DFT results

At the r2SCAN level, CsRbAu₂Te₂Se₄ (C2, no. 5) shows a volumetric mass density of 5.733 g/cm³, a mean NN distance of 2.682 Å, an a-axis lattice constant of 6.907 Å, a unit-cell parameter b of 12.92 Å, a lattice parameter c of 7.898 Å and a β (conventional cell) of 103.4 deg.
According to PBEsol, TiAu₂Cd (Fm3̄m, no. 225) has a volumetric mass density of 13.32 g/cm³, a mean NN distance of 2.820 Å, an a-axis lattice constant of 6.513 Å and an average distance from the Ti site to its 8 nearest neighbors of 2.820 Å.
According to PBEsol, Ti₆LiZn₂Sn₃ (C2/m, no. 12) has a volumetric mass density of 6.469 g/cm³, a mean NN distance of 2.814 Å, an a-axis lattice constant of 10.05 Å, a unit-cell parameter b of 5.679 Å, a lattice parameter c of 7.030 Å and a β (conventional cell) of 91.77 deg.
According to r2SCAN, Sn₂PbC (I4̄2d, no. 122) has a volumetric mass density of 7.598 g/cm³, a mean NN distance of 2.413 Å, an a-axis lattice constant of 5.994 Å, a lattice parameter c of 11.11 Å and an average distance between C and its 4 nearest neighbours of 2.253 Å.
According to r2SCAN, Al₆NP₅ (Pmm2, no. 25) has a volumetric mass density of 2.473 g/cm³, a mean NN distance of 2.213 Å, an a-axis lattice constant of 3.739 Å, a unit-cell parameter b of 11.35 Å, a lattice parameter c of 5.234 Å and a mean radius of the first coordination shell around the aluminum site of 2.273 Å.
At the r2SCAN level, In₃ScO₆ (R3̄, no. 148) shows a volumetric mass density of 6.280 g/cm³, a mean NN distance of 2.107 Å, an a-axis lattice constant of 9.105 Å, a lattice parameter c of 10.73 Å and an average distance from the In site to its 6 nearest neighbors of 2.202 Å.
At the r2SCAN level, Heusler MnPd₂In (+0.75% equibiaxial strain in (001)) shows a volumetric mass density of 9.785 g/cm³, a mean NN distance of 2.763 Å, a distance from palladium to the closest atom in its first coordination shell of 2.763 Å, a maximum first-shell Pd–neighbour separation r_max of 2.763 Å and a lattice strain Δd/d0 of the (001) planes of -1.296 %.
At the r2SCAN level, MgZrRu4 (F-43m) shows a volumetric mass density of 9.001 g/cm³, a mean NN distance of 2.713 Å, an a-axis lattice constant of 7.266 Å and an average distance from the Ru site to its 6 nearest neighbors of 2.569 Å.
At the r2SCAN level, L12 CrPd₃ (-0.5% strain applied along the [001] axis) shows a volumetric mass density of 10.45 g/cm³, a mean NN distance of 2.749 Å, a distance from palladium to the closest atom in its first coordination shell of 2.749 Å, a maximum first-shell Pd–neighbour separation r_max of 2.759 Å and a mean lateral strain ε_lat of 0.204 %.
According to r2SCAN, RhAu (I4₁/amd, no. 141) has a volumetric mass density of 15.87 g/cm³, a mean NN distance of 2.796 Å, an a-axis lattice constant of 3.954 Å, a lattice parameter c of 8.026 Å and an average distance from the Au site to its 12 nearest neighbors of 2.810 Å.
At the PBEsol level, Cr₆O (P3̄1m, no. 162) shows a volumetric mass density of 7.346 g/cm³, a mean NN distance of 1.916 Å, an a-axis lattice constant of 4.521 Å, a lattice parameter c of 4.189 Å and a mean radius of the first coordination shell around the chromium site of 1.916 Å.
According to PBEsol, FrPtF₆ (R3̄m, no. 166) has a volumetric mass density of 5.715 g/cm³, a mean NN distance of 2.074 Å and an average nearest-neighbor distance for fluorine atoms of 1.900 Å.